Computed values

CaTaN$_2$ (space group R$\bar{3}$m) by r2SCAN -> electrical resistivity due to phonon scattering at room temperature in the direction of highest conductivity, calculated with r²SCAN 53.63 μΩ cm, resistivity anisotropy ρ$_{max}$/ρ$_{min}$ (r2SCAN) 1.84, electrical resistivity due to phonon scattering at 77 K, calculated with Ziman's formula and the r2SCAN functional 10.62 μΩ cm, r2SCAN phonon-limited TCR at room temperature 0.388 % per K, electron transport lifetime τ$_{tr}$ at room temperature (Drude model, r2SCAN) 2.7 fs, ħω_p (r²SCAN) 5.35 eV
Y$_3$Zr$_2$N$_4$ (space group C2/m) by r2SCAN -> E$_{form}$ -1.71 eV atom⁻¹
AlPSe$_2$S$_2$ (space group C2) by r2SCAN+rVV10 -> average volume per atom 26.3 Å³ per atom
AgGaTe2 (space group I-42d) by r2SCAN (remark: without LO-TO splitting) -> ω$_{max}$(Γ) 201 cm^-1